formula, symmetry, system, functional, remark, result
Cs2InCl5, P4/mmm, "Te substituting for Cl (6-fold site), 1 in 20", HSE06, doubtful, calculated maximum gap around the Fermi energy 1.614 eV
CrFCl₂, "Immm, no. 71", -, DD-RSH-CAM, -, calculated maximum gap around the Fermi energy 5.739 eV; calculated energy gap between occupied and unoccupied states 5.739 eV; highest spin magnetic moment among all atomic sites 2.651 μB